Computed values

[rev-vdW-DF2] outward H diffusion at TiSi(210) (Si/Ti termination), axes b < c < a, the most weakly bound atom of an adsorbed layer of 10.3 H atoms/nm² (10 per cell), with the others left on the surface, from its most stable site up to 2.15 Å deep to that on the surface (remark: not checked against measurements; the saddle leads to a state with another adatom moved): overall energy barrier without zero-point correction = 0.62 eV, change in the energy barrier on including zero-point energy = 0 eV, pre-exponential factor at 300 °C = 9.8e+12 s⁻¹
[rev-vdW-DF2] HCOOH* dissociation into HCO* and OH* on F-precovered Rh(111) (9.9 F/nm²), A = 1.01 nm² (remark: not checked against measurements): ΔrE for separately adsorbed species = 1.11 eV
[r2SCAN+rVV10] gallium antimonide, interstitial iron atom (Fe_i): distance between Fe and its nearest neighbor Ga in the +1 charge state = 2.61 Å
[binary-encounter-Bethe (BEB) theory on G0W0 levels//ωB97X-D3(BJ)] gaseous Mo(OH)3, name: trihydroxomolybdenum (remark: not checked against measurements): electron-impact ionization rate constant (Maxwellian EEDF, Te = 2 eV) = 4.4e-16 m³/s, electron-impact ionization rate constant (Maxwellian EEDF, Te = 3 eV) = 3e-15 m³/s, electron-impact ionization rate constant (Maxwellian EEDF, Te = 5 eV) = 1.7e-14 m³/s, electron-impact ionization rate constant (Maxwellian EEDF, Te = 10 eV) = 8.3e-14 m³/s